rMS-RPBEl gives neutral V_{Sr} (11-fold site) in Sr6PtBi2 (P-62m) (27-atom cell, from the pure elements) (remark: doubtful: it includes the strain energy of another functional's geometry) a formation energy of 0.91 eV. r2SCAN+rVV10 gives the (110) surface of Hf3TaFe4 (P4/mmm) (10.9 Å film) a work function of 4.58 eV. PET-MAD-S 1.6 (machine-learned potential) predicts that Ti_{Zr} in Hf2Zr2Al3 (P6/mmm) (1 in 12) has a substitutional energy of 0.62 eV. HSE06 gives neutral V_{F} (site 3 of 3) in AgSnF6 (P-1) (32-atom cell, from the pure elements) (remark: doubtful: it includes the strain energy of another functional's geometry) a formation energy of 1.34 eV.